Computed values

formula & symmetry & system & functional & remark & result & experimental value \\
\hline
YInTe2 & R-3m & - & r²SCAN+rVV10 & without scattering by electrons & phononic thermal conductivity κ$_{ph}$ parallel to the crystallographic a axis at 300 K from the BTE at the r2SCAN level 1.49 W m⁻¹ K⁻¹; lattice thermal cond. κ$_{latt}$ ∥ b (T = 300 K, r2SCAN, Boltzmann eq.) 1.49 W m⁻¹ K⁻¹; c-axis lattice thermal conductivity at 300 K from the Boltzmann transport equation with r2SCAN 1.12 W m⁻¹ K⁻¹; isotropic average of the lattice thermal conductivity tensor at 300 K without isotopic disorder (phonon Boltzmann equation, r2SCAN meta-GGA) 1.37 W m⁻¹ K⁻¹; largest principal value of the r2SCAN BTE lattice thermal conductivity tensor at 300 K 1.49 W m⁻¹ K⁻¹ & - \\
perovskite CaRhO3 & Pnma & - & r2SCAN & - & largest local moment 0.50 μB; net magnetization 0.21 T; absolute spin polarisation at the Fermi level 100 %; energetic preference for ferromagnetism over the lowest-lying alternative ordering 28 meV per magnetic atom & - \\
chalcopyrite silver gallium sulfide & I$\bar{4}$2d, tetragonal & - & strained cells' levels (r²SCAN, without spin-orbit coupling) & - & deformation potential constant for holes 2.5 eV & - \\
ScTa(PO$_{4}$)$_{2}$(SO$_{4}$) & Cc, monoclinic & - & r²SCAN with independent particles and HSE06's gap, at long wavelengths & - & IPA birefringence Δn(0) in the static limit 0.011; zero-frequency IPA refractive index n(0) 1.68 & - \\
Tm$_{2}$Te$_{4}$O$_{11}$ & C2/c, monoclinic & - & r²SCANh & 4f levels left out & calculated smallest direct band-gap energy E$_{g}$,dir 4.68 eV; calculated E$_{g}$^SOC 4.55 eV & - \\
Sc$_{4}$GeTe$_{3}$ & Cmmm, orthorhombic & - & the Boltzmann equation for a metal (on r²SCAN's electron-phonon coupling, with PBEsol's spin-orbit correction) & - & electron MFP at 300 K (r²SCAN, incl. SOC correction if any) 6.4 nm; ρ$_{ph}$(300 K) from r2SCAN with any SOC correction 35.12 uOhm cm; r2SCAN resistivity of a square wire of width 8 nm at 300 K, including any spin-orbit correction 52.7 uOhm cm; Drude relaxation time at 300 K (r2SCAN, with any spin-orbit correction) 13.6 fs; ratio of the resistivity along the least conductive direction to that along the most conductive 1.24; phonon-limited electrical resistivity at 300 K in the lowest-resistivity direction 31.09 uOhm cm & - \\
CdZnPb$_{2}$As$_{4}$ & I$\bar{4}$, tetragonal & - & Boltzmann equation in r²SCAN+rVV10 & - & r2SCAN BTE coherent share of κ$_{lat}$ at 300 K 0.77 %; r2SCAN Boltzmann-equation mean phonon linewidth relative to frequency at 300 K 1.00 % & - \\
PmMg & Pm$\bar{3}$m, cubic & - & r2SCAN & - & D$_{calc}$ 4.85 g/cc; energy above the lowest-energy combination of other phases -18 meV per atom; Fermi-level density of states 1.11 per eV per atom & - \\
RaSi$_{2}$O$_{5}$ & C2/c, monoclinic & - & r2SCAN & - & G 34 GPa; tensile modulus 84 GPa & - \\
In$_{6}$WO$_{12}$ & R$\bar{3}$, rhombohedral & - & HSEsol & - & calculated smallest direct band-gap energy E$_{g}$,dir 3.83 eV; calculated E$_{g}$^SOC 3.82 eV; D$_{calc}$ 7.77 g/cc; energy above the lowest-energy combination of other phases 11 meV per atom & - \\
MgBeSe2 & I-42d & - & r2SCAN & - & phononic thermal conductivity κ$_{ph}$ parallel to the crystallographic a axis at 300 K from the BTE at the r2SCAN level 19.83 W m⁻¹ K⁻¹; lattice thermal cond. κ$_{latt}$ ∥ b (T = 300 K, r2SCAN, Boltzmann eq.) 19.83 W m⁻¹ K⁻¹; c-axis lattice thermal conductivity at 300 K from the Boltzmann transport equation with r2SCAN 17.29 W m⁻¹ K⁻¹; Λ at κ$_{cum}$/κ$_{L}$ = 0.5 (r2SCAN phonon BTE, 300 K) 118.9 nm; isotropic average of the lattice thermal conductivity tensor at 300 K without isotopic disorder (phonon Boltzmann equation, r2SCAN meta-GGA) 20.86 W m⁻¹ K⁻¹; τ$_{4ph}$⁻¹/τ$_{tot}$⁻¹ for heat-carrying modes (r2SCAN-BTE, T = 300 K) 7.1 % & - \\
Hf2W3Re2 & I4/mmm & - & r2SCAN & - & G 120 GPa; tensile modulus 309 GPa & - \\
aluminum monosulfide & R3m, rhombohedral & - & r²SCAN+D4 & - & largest principal value of the r2SCAN BTE lattice thermal conductivity tensor at 300 K 61.98 W m⁻¹ K⁻¹ & - \\
AgZn2AlSe4 & I-4 & (121) surface & r²SCAN+rVV10 & - & surface energy σ 0.64 J/m^2 & - \\
Th$_{2}$NiC$_{2}$ & I4/mmm, tetragonal & - & linear response in PBEsol & - & electron-phonon coupling constant λ 0.22 & - \\
B-niobium pentoxide & - & - & r²SCANh & - & high-frequency relative permittivity 5.29; lowest zone-center optical phonon frequency 105 1/cm; frequency of the highest optical mode at the Γ point (LO–TO splitting included) 995 1/cm & - \\
Ir$_{2}$AgGa & P4/mmm, tetragonal & - & r2SCAN & - & B$_{0}$ 205 GPa & - \\
Ba$_{2}$ZnAs$_{2}$ & Ibam, orthorhombic & - & HSE06 & - & lattice thermal conductivity along the a axis at 300 K from the Boltzmann transport equation with HSE06 1.26 W m⁻¹ K⁻¹; κ$_{L}$ along b at 300 K (BTE, HSE06) 1.05 W m⁻¹ K⁻¹; HSE06 κ$_{ph}$(300 K) along the crystallographic c axis from the Peierls–Boltzmann equation 1.61 W m⁻¹ K⁻¹; phonon mean free path at 50% cumulative lattice thermal conductivity at 300 K (BTE, HSE06) 19.9 nm; isotropic average of κ$_{l}$ at 300 K in the absence of isotopic disorder (HSE06 Boltzmann transport calculation) 1.31 W m⁻¹ K⁻¹; fraction of the scattering of heat-carrying phonons arising from four-phonon (4ph) processes in an HSE06 Boltzmann transport calculation at 300 K 6.3 % & - \\
sinoite (disilicon dinitride oxide) & - & - & PBEsol & - & D$_{calc}$ 2.78 g/cc; energy above the lowest-energy combination of other phases -22 meV per atom & density = 2.84 g/cm³ (sinoite, calculated from X-ray cell) \\
Heusler Co$_{2}$TiGe & - & - & phonons alone in PBEsol, with the spins held in order, at 300 K & - & phonon-limited electron mean free path at 300 K 6.3 nm; electron-phonon resistivity ρ$_{e}$-ph at T = 300 K 42.03 uOhm cm & - \\
MgHf$_{3}$N$_{4}$(201) surface & C2/m, monoclinic & - & r2SCAN & - & surface energy σ 1.71 J/m^2 & - \\
Hf$_{9}$Mo$_{4}$Co(20$\bar{2}$1) surface & P6$_{3}$/mmc, hexagonal & no spin & r2SCAN & - & surface energy σ 2.34 J/m^2 & - \\
Mg6GeO8 & Fm-3m & - & HSE06 & - & ΔE$_{f}$ -2.61 eV/atom & - \\
arsenic triselenide(401) surface & C2/m, monoclinic & - & r²SCAN+rVV10 & - & surface energy σ 0.22 J/m^2 & - \\